Task: estimate the CCSD(T)//ωB97X-D3(BJ) result for the gas-phase dissociative ionization e⁻ + InH2Et → InH2⁺ + C2H5 + 2 e⁻ (remark: not checked against measurements).
Answer: E_th (thermochemical, 0 K) 9.21 eV